Calculated properties

According to DFT (r2SCAN), the (100) Ta2MnSe4 surface (space group C2/m) (terminated by a half layer of Mn over Se) has a moment within spheres of topmost atoms (Mn) of 4.10 μB.

At the r2SCAN+U level, the (331) surface of cesium hexafluorocobaltate(IV) (space group Fm-3m) (terminated by 2 F over Cs) shows an outer atoms move out from slab middle (F) of -0.13 Å.

At the DFT (r2SCAN) level, a neutral missing O atom (VO) in PtCa4O6 (space group R-3c) (O-rich conditions) shows a formation energy of 3.36 eV.

According to r2SCAN+rVV10, In3CuP2Te2 (space group P-4m2) has an energy above hull of 12 meV/atom, a cohesive energy of 3.35 eV/atom, a density of 5.46 g/cm³ and a formation energy with spin-orbit coupling of -0.328 eV/atom.

At the DD-RSH-CAM level, a missing I atom (VI) in K2Rb2OI2 (space group I4/mmm) shows a transition level above valence band (+1/0) of 2.52 eV, a transition level below conduction band (+1/0) of 1.90 eV, a transition level above valence band (0/-1) of 3.74 eV and a transition level below conduction band (0/-1) of 0.69 eV.

According to r2SCAN+rVV10, the (110) surface of PBr7 (space group Pnma) (ending in half a plane of Br over half a plane of Br, Br, Br, half a plane of Br, half a plane of Br and P) has an outer atoms move out from slab middle (Br) of -0.15 Å.

According to DFT (r2SCAN), the (100) Zn3V surface (space group P4/mmm) (terminated by VZn over 2 Zn) has a work function of 4.13 eV.

At the DD-RSH-CAM level, S on Hg's site in HgZn2S3 (space group Fdd2) shows a transition level above valence band (+2/+1) of 0.27 eV, a transition level below conduction band (+2/+1) of 2.34 eV, a transition level above valence band (+1/0) of 0.92 eV, a transition level below conduction band (+1/0) of 1.68 eV, a transition level above valence band (0/-2) of 2.10 eV and a transition level below conduction band (0/-2) of 0.51 eV.

According to DFT (r2SCAN), the (10-11) VNbAu2S4 surface (space group P-6m2) (terminated by a half layer of S over S and V) has a work function of 4.68 eV.

At the r2SCAN+rVV10 with HSE06 band edges level, C10H14Cl2N4O7P2 (space group C2/c) shows a p type limit above valence band of 1.28 eV.

At the r2SCAN with HSE06 band edges level, F at the Se position (FSe) in Hf2N2Se (space group P63/mmc) (at the chemical potential limit most favorable to the defect) shows a formation energy with Fermi level at valence band top (charge +1) of -0.41 eV and a formation energy with Fermi level at valence band top (charge 0) of 1.05 eV.

At the r2SCAN with HSE06 band edges level, Cu on Zn's site in Rb2ZnH4 (space group Pnma) (in equilibrium with the phases into which the crystal would decompose) shows a formation energy with Fermi level in mid gap of 1.80 eV.